First-principles data

NbSi2 (space group No. 180), chemical (antisite) disorder, long-range order parameter 0.90, where 1 is ordered and 0 random by r2SCAN on PBEsol geometries -> electronic density of states at the Fermi energy, N(EF) 0.35 states/(eV atom), excess energy per atom over the defect-free crystal 0.136 eV/atom
β-phase Si3N4 (0001) facet with areal densities [Cl] = 6.0 nm⁻² and [NH] = 6.0 nm⁻², butanethiol adsorbed, 1.50 nm² cell, gas at 10 Pa by transition-state theory on rev-vdW-DF2//r2SCAN+rVV10 (remark: not checked against measurements) -> log10 of the equilibrium fractional coverage by the intact molecule at 250 °C, ignoring reactions -9.8
wurtzite GaN with Mg on 16.7% of the cation sites and Hf on 16.7% of the cation sites, (0001) film at -2% biaxial strain, one quasi-random Ga32Mg8Hf8N48 cell by PBEsol (remark: the same calculation in r2SCAN+rVV10 missed its lab check) -> basal-plane high-frequency permittivity ε∞,11, 3 ∥ c 6.03, εzz^∞ (z ∥ c) 6.30
gaseous MoCp2Me2, name: bis(cyclopentadienyl)dimethylmolybdenum by ωB97M-V without VV10//ωB97X-D3(BJ) -> magnitude of the dipole moment 2.44 D
crystalline InGaZnO4 (R3m) at a substitutional La doping level of 3.1×10²¹/cm³ (Zn-site fraction 25%), crystal with Ga and Zn in separate layers, periodic array of neutral dopants, at the undoped r2SCAN lattice, no spin-orbit coupling by r²SCAN (remark: the same calculation in HSE06 missed its lab check) -> cc component of the optical mass tensor for undoped host bands rigidly filled to the same electron density 1.01 m_0, optical effective mass normal to c of the undoped host at the same electron density in the rigid-band approximation 0.561 m_0
the reaction NH3* → NH2* + H* on Ir(111) precovered with 1.9 (EtCp) per nm², 1.61 nm² cell by r2SCAN+rVV10//rev-vdW-DF2 (remark: not checked against measurements) -> reaction energy for separately adsorbed reactants and products 0.34 eV
(100)-oriented MgO with a clean surface, reaction Mg* + B(CH3)3(g) → [1 B in Mg's place, with 1 CH3 adsorbed]* + Mg(CH3)2(g) at a top Mg atom (originally bonded to 5 O), 1.41 nm² cell by ωB97M-V//r2SCAN+rVV10 (remark: not checked against measurements) -> ΔE_conv 4.20 eV
boron interstitial impurity at the (110) twin interface in MnP-type NiSi, most stable interstitial site, one solute atom per 0.68 nm² by r²SCAN (remark: not checked against measurements) -> segregation energy relative to an interstitial site in bulk NiSi (negative = favourable) -0.45 eV
the gas-phase dissociative ionization e⁻ + NiBr → Ni⁺ + Br + 2 e⁻ by B2GP-PLYP-D3(BJ)//ωB97X-D3(BJ) (remark: not checked against measurements; includes a large, rough spin-orbit shift) -> thermochemical threshold Eth(0 K) 11.03 eV
amorphous-phase In2O3, O atom (bonded to 3 In; 2.87 Å from the defect) at interstitial H (charge -1; as H on metal; nearest metals In at 1.8 Å, In at 2.0 Å, In at 2.5 Å, In at 3.3 Å and In at 3.7 Å) by r²SCAN (remark: such values missed their lab check; a learned potential made the glass; usually not the lowest form at this charge) -> electric quadrupole coupling constant C_Q of the O-17 nucleus 5.41 MHz, quadrupolar asymmetry parameter ηQ 0.24
a 6-atom Sb cluster on a free monolayer of MoS2, with one top S in 16 missing, lowest heaped or upright form by r2SCAN+rVV10 -> minimum intra-cluster Sb-Sb bond length 2.80 angstrom, shortest interatomic distance to Mo in the surface 2.68 angstrom, overall charge state of the cluster from Bader charge analysis 0.42 e, sum of the Hirshfeld spin moments of the cluster atoms 0.0 μ_B, adhesion energy of the cluster to the support, without cluster relaxation energy (positive = attractive) 3.77 eV
added Ga atom in a-Si2N2O, mean over cells' lowest sites by r²SCAN (remark: not checked against measurements; a learned potential made the glass; the guest binds to a flaw of the glass in some cells; inside a band) -> transition level (+/3+) above Ev -0.07 eV
CoAl (space group No. 221), one F atom captured by the Al monovacancy, F next to 4 Al and 1 Co, one Co atom moved from its own site to a site of Al, including the vacancy's formation, F taken from F2 gas, removed Al referred to the pure element by PBEsol on rescaled r2SCAN geometries (remark: not checked against measurements; run without spin, though r2SCAN would give the crystal moments; run without spin, though it lies lower with spin) -> energy of solution ΔE_sol (ZPE not included) 1.75 eV, E_sol incl. r2SCAN ZPE 1.75 eV
amorphous In-Ga mixed oxide with a molar In-to-Ga ratio of 2:1, Ga atom (bonded to 5 O at 1.90 to 2.23 Å), defect-free, quenched sample 2 by LAK on r2SCAN geometries (remark: such values missed their lab check; a learned potential made the glass) -> ⁷¹Ga quadrupole coupling C_Q (eQV_zz/h) 9.6 MHz
substitutional fluorine impurity (F_O) in amorphous In-Ga-Zn-O of composition In:Ga:Zn = 1:3:2, at an O site originally bonded to Ga at 1.89 Å, Zn at 1.99 Å, Zn at 1.99 Å, Zn at 2.00 Å by HSE06 (remark: a learned potential made the glass; not checked against measurements; one site in one model; the ion has left its site, so it's more like an interstitial near a neutral vacancy; includes a lasting rearrangement of the glass) -> transition level (-/+) below Ec -0.63 eV
gas-phase ion-pair formation e⁻ + SiMe4 → SiMe3⁺ + CH3⁻ + e⁻ by PBE0-D3(BJ)//ωB97X-D3(BJ) (remark: not checked against measurements) -> thermochemical threshold Eth(0 K) 10.10 eV
methylated amorphous SiO2 (a model of SiOCH), with 2.8 Si-CH3 and 1.4 OH per nm², reaction O-[C3H9Si]* + Ta(NMe2)5 → O-Ta(NMe2)4* + [C3H9Si]NMe2 (Ta(NMe2)5 = pentakis(dimethylamido)tantalum) at a full inhibitor layer of (dimethylamino)trimethylsilane (bound by SiMe3(NMe2) + H* → SiC3H9* + C2H7N; 0.7 per nm²), 1.45 nm² cell by rev-vdW-DF2//r2SCAN+rVV10 (remark: not checked against measurements; a higher saddle may lie on the way; from a constrained structure, not a true saddle; one patch of a glass that a learned potential made; the slab may have a lower form) -> transition-state energy relative to the separated reactants 1.98 eV, transition-state energy relative to the adsorbed state 2.68 eV
the aqueous cleavage of the Si-N bond of Si(OH)3-NH2 (a cluster model of silicon nitride) by water (helped by HF), 3 further explicit waters, etchant at 1 mol/L, associative path by DLPNO-CCSD(T)/CBS//B3LYP-D4 plus ωB97M-V/SMD solvation (remark: this method missed its lab check; the change with temperature is unreliable; another path, with a much lower barrier, may be taken instead; ωB97M-V's Si-N barriers are far below those from measured etch rates) -> log10 k (Eyring, per bond, k in s⁻¹, 80 °C, 1 M etchant) 8.1
H2O2 adsorbed on bare Rh(111), coverage 1.01 per nm², intact by r2SCAN+rVV10 (remark: this method missed its lab check; at best metastable, as a reacted form is lower in r2SCAN+rVV10) -> adsorption energy, defined as E(adsorbate/surface) − E(surface) − E(free adsorbate) -0.79 eV
Ru(CH3CH)Cp(CO)2 adsorbed on Ru(0001) by RPBE//rev-vdW-DF2 (remark: the same calculation in rev-vdW-DF2 missed its lab check; some starts fell apart, so it may be short-lived) -> energy of formation from Ru(s), CH4(g), H2O(g) and H2(g) 11.87 eV
GaN, V(Ga)–O(N), in its lowest form at each charge by HSE06 (remark: not checked against measurements) -> shift of the defect formation energy on -1.5% hydrostatic volume change, q = -1, Fermi level pinned at the valence band maximum 34 meV, shift of the defect formation energy on +1.5% hydrostatic volume change, q = -1, Fermi level pinned at the valence band maximum -50 meV, strain-induced shift in formation energy under -2% in-plane biaxial strain on (001), q = -1, EF = E_VBM -44 meV, strain-induced shift in formation energy under +2% in-plane biaxial strain on (001), q = -1, EF = E_VBM -248 meV, formation energy at -1% strain under [100] uniaxial stress relative to the unstrained crystal, charge state -1, energetically most favourable orientation, Fermi level at the valence band maximum -62 meV, formation energy at +1% strain under [100] uniaxial stress relative to the unstrained crystal, charge state -1, energetically most favourable orientation, Fermi level at the valence band maximum -65 meV
AlN (space group No. 186), periodically ordered alloy containing 1 B_Al per 6 Al lattice sites, wurtzite structure, neutral Al5BN6 cell of symmetry P31m, in shear on (10-10) along [-12-10], other stresses relaxed by r²SCAN -> strain perpendicular to the slip plane at a shear strain of 1.4% 0.0 %, strain perpendicular to the slip plane at a shear strain of 3.5% 0.1 %, strain perpendicular to the slip plane at a shear strain of 7% 0.5 %, strain perpendicular to the slip plane at a shear strain of 10.5% 1.0 %, strain perpendicular to the slip plane at a shear strain of 14% 1.6 %, strain perpendicular to the slip plane at a shear strain of 17.5% 2.4 %
isolated neutral Cd–Ta atom pair, lowest electronic state found, head-on collision, by centre-of-mass energy by scalar-relativistic r2SCAN (remark: not checked against measurements; lacks spin-orbit coupling, which matters here) -> distance of closest approach r0 at E = 1 eV 2.252 angstrom, distance of closest approach r0 at E = 3 eV 2.057 angstrom, distance of closest approach r0 at E = 10 eV 1.781 angstrom, distance of closest approach r0 at E = 30 eV 1.506 angstrom, distance of closest approach r0 at E = 100 eV 1.214 angstrom
Re3N (space group No. 187), (0001) top surface, current along [11-20], single crystal with fully diffuse surfaces by r2SCAN + a Boltzmann size-effect model (remark: not checked against measurements; its bulk resistivity comes from a calculation that missed its lab check) -> 295 K resistivity of a square nanowire, 5 nm × 5 nm cross-section 33.1 uOhm cm, 295 K resistivity of a square nanowire, 10 nm × 10 nm cross-section 24.8 uOhm cm, 295 K resistivity of a square nanowire, 20 nm × 20 nm cross-section 20.6 uOhm cm